Computed values

| Crystal | Case | Method | Remark | ETS relative to the gas-phase reactant [eV] |
|---|---|---|---|---|
| reaction Si2Cl6* → 2 SiCl3* on Ni-terminated δ-Ni2Si(100) (axes b < a < c) | - | RPBE//rev-vdW-DF2 | only an estimate, as no saddle converged | 0.84 |
| reaction Rh(acac)3* → Rh(CH3C(O)CHC(CH2)O)(acac)2* + H* on Rh(111) precovered with 3.8 CO per nm² | 1.57 nm² cell, acac: acetylacetonate | r2SCAN+rVV10//rev-vdW-DF2 | the same calculation in rev-vdW-DF2 missed its lab check on clean surfaces' barriers; the barrier may be too high, as the path starts above the reactants' lowest state; any barrier to entering the layer is left out; the slab's lower magnetic state isn't used | -3.47 |
| the reaction CH3CHCH2* → CH2CHCH2* + H* on Ir(211) precovered with 3.7 O per nm² | 1.09 nm² cell | optB88-vdW//rev-vdW-DF2 | the same calculation in rev-vdW-DF2 missed its lab check on clean surfaces' barriers; the barrier may be too high, as the path starts above the reactants' lowest state; any barrier to entering the layer is left out | -0.71 |
| loss of one H atom from adsorbed NH3 to the Mo(110) surface, leaving NH2* and H*, at a chlorine precoverage of 5.3 atoms per nm² | A = 1.12 nm² | RPBE//rev-vdW-DF2 | the layer rearranges into a higher form than its reference, and a lower one may exist; any barrier to entering the layer is left out | 0.77 |
| AlClI2* → AlClI* + I* on Al/Co-terminated CoAl(110) | - | optB88-vdW//rev-vdW-DF2 | the same calculation in rev-vdW-DF2 missed its lab check | -3.23 |
| reaction Ru(PhEt)(chd)* → Ru(cyclo[CH2CHCHCHCHCH])(PhEt)* + H* on Ru(0001) precovered with 1.3 PhEt per nm² | 1.59 nm² cell, PhEt: ethylbenzene, chd: 1,3-cyclohexadiene | r2SCAN+rVV10//rev-vdW-DF2 | the same calculation in rev-vdW-DF2 missed its lab check on clean surfaces' barriers; any barrier to entering the layer is left out | -0.80 |
| TiSi2(111) surface reaction TiBr4* → TiBr3* + Br* (C54 structure, Si-terminated slab, 10.3 at./nm² of preadsorbed Cl) | A = 1.36 nm² | optB88-vdW//rev-vdW-DF2 | the same calculation in rev-vdW-DF2 missed its lab check on clean surfaces' barriers; the layer has a lower arrangement that the search missed; the saddle has no imaginary mode on a rigid slab; the surface itself rearranges; counts from the reactant's rearranged layer; the top may be too high, as its layer is in a higher form than the reactant's; may include a further rebuilding of the surface | 0.41 |
| the reaction AlH2(acac)* → AlH2* + acac* on Al-terminated θ-CuAl2(001) | acac: acetylacetonate | optB88-vdW//rev-vdW-DF2 | the same calculation in rev-vdW-DF2 missed its lab check; DFT didn't follow the whole path | -1.33 |
| SiI3OH(a) → SiI3(a) + OH(a) at the Si-terminated MoSi2(112) surface, tetragonal polymorph | - | RPBE//rev-vdW-DF2 | only an estimate, as no saddle converged; further bonds break past the saddle | 0.28 |
| the reaction SiCl2I2* → SiClI2* + Cl* on Si-terminated tetragonal WSi2(112) | - | rev-vdW-DF2 | this method missed its lab check; further bonds break past the saddle | -0.86 |
| reaction Ni(iPr-amd)2* → Ni(CH3CH(CH3)NC(CH3)NC(CH3)CH3)(iPr-amd)* + H* on Al/Ni-terminated NiAl(110) precovered with 0.6 iPr-amd per nm² | 1.64 nm² cell, iPr-amd: N,N'-diisopropylacetamidinate | RPBE//rev-vdW-DF2 | - | 2.52 |
| reaction HiPr-amd* → iPr-amd* + H* on Co/Si-terminated CoSi(100) | HiPr-amd: N,N'-diisopropylacetamidine, iPr-amd: N,N'-diisopropylacetamidinate | RPBE//rev-vdW-DF2 | - | 0.56 |
| loss of one Br atom from adsorbed SiBr2Cl2 to the surface, forming SiBrCl2* and Br*, on Si-terminated NbSi2(10-12) | - | RPBE//rev-vdW-DF2 | - | 0.83 |
| loss of one H atom from adsorbed SiH2I2 to the surface, forming SiHI2* and H*, on Si-terminated CoSi2(111) | - | RPBE//rev-vdW-DF2 | the saddle is mainly another motion than the bond's breaking | 0.49 |
| decomposition of adsorbed SiCl3N(C(CH3)(NCH3))(CH3) to adsorbed N,N'-dimethylacetamidinate and adsorbed SiCl3 over Si-terminated NiSi2(111) | Me-amd: N,N'-dimethylacetamidinate | r2SCAN+rVV10//rev-vdW-DF2 | the same calculation in rev-vdW-DF2 missed its lab check; only an estimate, as no saddle converged | 0.43 |
| AlF2I* → AlFI* + F* on Al/Ir-terminated IrAl(110) | - | r2SCAN+rVV10//rev-vdW-DF2 | the same calculation in rev-vdW-DF2 missed its lab check | -1.69 |